Calculated properties

the Sc-Pt-In compound Sc₈PtIn₃ [P6₃mc] was studied in r²SCAN, where its principal EFG component Vzz at the Pt site equals 14.8 ×10²¹ V/m² and its (Vxx − Vyy)/Vzz at the Pt site equals 0.00.

the strontium nickel iridium germanide SrNiIrGe₂ [I-4m2] was studied in r²SCAN, where its principal EFG component Vzz at the Ir site equals -7.23 ×10²¹ V/m², its (Vxx − Vyy)/Vzz at the Ir site equals 0.00, its magnitude of CQ(Ir) equals 143 MHz and its Ir NQR frequency ν_NQR (highest line) equals 71.4 MHz.

Within r²SCAN, the Ir-Pd-Zn compound IrPd₂Zn₈ [Immm] is found to have a principal EFG component Vzz at the Ir site of -10.7 ×10²¹ V/m², a (Vxx − Vyy)/Vzz at the Ir site of 0.77, a magnitude of CQ(Ir) of 211 MHz and an Ir NQR frequency ν_NQR (highest line) of 115 MHz.

Within r²SCAN, the Ir-Cu-Ga compound IrCuGa₂ [Cmme] is found to have a principal EFG component Vzz at the Ir site of -7.69 ×10²¹ V/m², a (Vxx − Vyy)/Vzz at the Ir site of 0.06, a magnitude of CQ(Ir) of 152 MHz and an Ir NQR frequency ν_NQR (highest line) of 75.9 MHz.

the Pt-V-Al compound Pt₂VAl [P4/mmm] was studied in r²SCAN, where its principal EFG component Vzz at the Pt site equals 5.91 ×10²¹ V/m² and its (Vxx − Vyy)/Vzz at the Pt site equals 0.00.

Within r²SCAN, the La-Ir-Pt-Al compound La₂Ir₃PtAl₄ [P-4m2] is found to have a principal EFG component Vzz at the Pt site of 19.8 ×10²¹ V/m² and a (Vxx − Vyy)/Vzz at the Pt site of 0.00.

CaHfTiPt2 [I-4m2] was studied in r²SCAN, where its principal EFG component Vzz at the Hf site equals 22.3 ×10²¹ V/m².

the potassium lithium mercury fluoride K₃LiHg₂F₉ [P-3m1] was studied in r²SCAN, where its principal EFG component Vzz at the Hg site equals 0.98 ×10²¹ V/m², its (Vxx − Vyy)/Vzz at the Hg site equals 0.00, its magnitude of CQ(Hg) equals 9.13 MHz and its Hg NQR frequency ν_NQR (highest line) equals 4.56 MHz.